Simulation summary

Crystal, Space group, Theory, Remark, ΔEf [eV/atom]
monoclinic Ag1 Co1 In1 Se3, Cm, optB86b-vdW, not the ground state; doubtful: it includes the strain energy of another functional's geometry, -0.16
tetragonal Ag1 In5, P4/mmm, DFT-r2SCAN, -, 0.01
TiAl3-type TaPt3, -, r²SCAN+rVV10, -, -0.76
trigonal Ba3 Se2 Te1, P-3m1, DFT-r2SCAN, -, -2.29
LiYF4, P4/mmm, DFT (LDA), -, -3.93
orthorhombic Nb1 Pt2, Cmcm, SevenNet-0 (machine-learned potential), -, -0.68
hexagonal Cu1 Lu1 Si1, P6_3/mmc, DFT-r2SCAN, -, -0.70
monoclinic Ge1 Si3 Y4, Cm, DFT-r2SCAN, -, -0.93
monoclinic RbGeH3 (germylrubidium), P2_1/m, DFT-PBEsol, -, -0.15
hexagonal Al1 Ni2 Y1, P6_3/mmc, rev-vdW-DF2, -, -0.61
orthorhombic Ni6 Ta1 V1, Cmmm, PET-OMat-S (machine-learned potential), -, -0.28
orthorhombic Pt4 Sc1 Sr2 Y1 Zn2, C222, AM05, -, -0.79
tetragonal Se1 Sr2 Te1, P4/mmm, LAK, -, -2.06
tetragonal Al4 Ga1 P5, I-4, DFT-r2SCAN, -, -0.70
hexagonal K1 Na1 S1, P6_3/mmc, DFT (LDA), doubtful: it relaxed to a cell whose proportions differ from the given one's by over 8%, -1.15
monoclinic I2 Se2 Zr1, C2/m, GAM, doubtful: it includes the strain energy of another functional's geometry, -0.72
rhombohedral Mg1 Pb3 Se1 Te3, R3m, WC, doubtful: it includes the strain energy of another functional's geometry, -0.36
MoIrNiZn, I-4m2, DFT-PBEsol, -, -0.13
rhombohedral C3 Ga4, R-3m, DFT-r2SCAN, -, 0.41
RhGeO4, Cmmm, DFT (LDA), doubtful: it includes the strain energy of another functional's geometry, -1.53
HfTaCu, I4mm, RPA@r²SCAN, -, 0.06
rhombohedral Al1 Cd1 S1 Sb1, R3m, DFT-PBEsol, -, -0.41
tetragonal As2 Ir2 Sr1, I4/mmm, DFT-PBEsol, -, -0.60
Sc2InGa2N5, I4mm, MS1, -, -0.66